r²SCAN+rVV10 predicts that Tl₄Hf₅O₁₂ (space group P3̄) has a density of 9.57 g/cc, an energy relative to the most stable decomposition products of 126 meV per atom and a cohesive energy per atom of 6.50 eV atom⁻¹. r2SCAN meta-GGA predicts that CaAu8Al4 (space group I4/mmm) has a density of 12.44 g/cc, an energy relative to the most stable decomposition products of 15 meV per atom, a cohesive energy per atom of 3.85 eV atom⁻¹ and an electronic DOS g(EF) of 0.29 per eV per atom. optB86b-vdW gives PaNS (space group Pnma) a density of 9.36 g/cc and an energy relative to the most stable decomposition products of 131 meV per atom. r2SCAN meta-GGA predicts that KNa₁₃Ra₇Ba₁₄Hg₇As₁₄S₁₄ (space group P3) has a density of 4.94 g/cc, an energy relative to the most stable decomposition products of 26 meV per atom and a cohesive energy per atom of 3.34 eV atom⁻¹. r2SCAN meta-GGA predicts that YHf₂ZrN₄ (space group P6₃/mmc) has a density of 9.96 g/cc, a cohesive energy per atom of 7.17 eV atom⁻¹ and an electronic DOS g(EF) of 0.226 per eV per atom. r2SCAN meta-GGA predicts that CoNi₃Pt₂ (space group P1̄) has a density of 13.86 g/cc, an energy relative to the most stable decomposition products of 49 meV per atom, a cohesive energy per atom of 5.07 eV atom⁻¹ and an electronic DOS g(EF) of 0.78 per eV per atom. In experiments on GeSe2 (layered, α-GeS2 type, P21/c), the density is 4.39 g/cm³. In experiments on GeSe2 (phase not stated), the cohesive energy is 3.14 eV per atom (heats of formation). r2SCAN meta-GGA gives germanium(IV) selenide (space group P4₂/nmc) a density of 3.93 g/cc, an energy relative to the most stable decomposition products of 38 meV per atom and a cohesive energy per atom of 3.25 eV atom⁻¹. r2SCAN meta-GGA gives LaAl₃C₃ (space group P6̄m2) a density of 4.58 g/cc and a cohesive energy per atom of 5.66 eV atom⁻¹.